First-principles data

- TiAlN2 in I4_1/amd, V_Al–S complex, S neighboring 2 N, after a single Ti hop from its own site to one normally held by Al, counting the energy to form the vacancy, S2 gas as S source, removed Al sent to its elemental reservoir: RPBE on rescaled r²SCAN geometries (remark: not checked against measurements) dissolution energy neglecting zero-point vibrations 5.10 eV, energy of solution corrected for zero-point vibrations using r2SCAN frequencies 5.16 eV
- TiSi in Pnma, Li-on-Ti substitution: r2SCAN (remark: not checked against measurements) defect formation energy of dissolved Li, chemical potentials fixed by bulk Li and bulk Ti 2.13 eV